Crystal; System; Functional; Remark; Thermochemical threshold at 0 K [eV]
gas-phase ion-pair formation e⁻ + Cr(CO)4(NCMe) → Cr(CO)3(NCMe)⁻ + CO⁺ + e⁻; NCMe: acetonitrile; ωB97M-V//ωB97X-D3(BJ); not checked against measurements; 13.91
gas-phase dissociative electron attachment e⁻ + AlCl2(NEt2) → AlCl(NEt2)⁻ + Cl; -; CCSD(T)//ωB97X-D3(BJ); not checked against measurements; 3.31
the gas-phase dissociative ionization e⁻ + BCl2(OPh) → BCl2⁺ + OPh + 2 e⁻; -; CCSD(T)//ωB97X-D3(BJ); not checked against measurements; 12.34
gas-phase ion-pair formation e⁻ + RhCp(NCMe) → RhCp⁻ + MeCN⁺ + e⁻; NCMe: acetonitrile; r2SCAN-D4//ωB97X-D3(BJ); not checked against measurements; 12.81
gas-phase dissociative ionization e⁻ + Hf(NMe2)3(OH) → Hf(NMe2)2(OH) + NMe2⁺ (rearranged) + 2 e⁻; -; r2SCAN-D4//ωB97X-D3(BJ); not checked against measurements; 9.82
gas-phase dissociative ionization e⁻ + ScH(NMe2)2 → Sc(NMe2)2 + H⁺ + 2 e⁻; -; r2SCAN-D4//ωB97X-D3(BJ); not checked against measurements; 16.70
electron-impact cracking of AsH2(NiPr2) gas to AsH(NiPr2)⁺ + H + 2e⁻; -; r2SCAN-D4//ωB97X-D3(BJ); not checked against measurements; 9.11
the gas-phase dissociative ionization e⁻ + RhCp(OH2) → RhCp⁺ + H2O + 2 e⁻; -; CCSD(T)//ωB97X-D3(BJ); not checked against measurements; 7.09
the gas-phase dissociative ionization e⁻ + NbPhF4 → NbF4 + Ph⁺ + 2 e⁻; -; B2GP-PLYP-D3(BJ)//ωB97X-D3(BJ); not checked against measurements; 11.14
gas-phase dissociative electron attachment e⁻ + As(NEtMe)2(OH) → As(NEtMe)2 + OH⁻; -; PBE0-D3(BJ)//ωB97X-D3(BJ); not checked against measurements; 1.95
gas-phase ion-pair formation e⁻ + TeMe(OtBu) → TeMe⁻ + OtBu⁺ (rearranged) + e⁻; -; B2GP-PLYP-D3(BJ)//ωB97X-D3(BJ); not checked against measurements; 6.46
gas-phase dissociative electron attachment e⁻ + AsMe2(NEtMe) → AsMe2⁻ + NEtMe; -; B2GP-PLYP-D3(BJ)//ωB97X-D3(BJ); not checked against measurements; 1.80